At the r2SCAN+rVV10 level, Na3BiSc2Te6 (space group C2/m) shows a mean Bader charge (Na) of 0.85 e, a mean Bader charge (Bi) of 0.90 e, a mean Bader charge (Sc) of 1.72 e and a mean Bader charge (Te) of -1.15 e. At the r2SCAN level, Tl3PaF8 (space group Pm-3m) shows a mean Bader charge (Tl) of 0.91 e, a mean Bader charge (Pa) of 3.27 e and a mean Bader charge (F) of -0.75 e.